Calculated properties

Within PBEsol, a (100) slab of KCdSb in P4/nmm, No. 129 (11.9 Å thin film) is found to have an average nearest-neighbor distance ⟨dNN⟩ of 3.078 Å, a film thickness t from the outermost nuclear positions of 9.813 Å and a separation of the closest pair of atoms of 2.784 Å.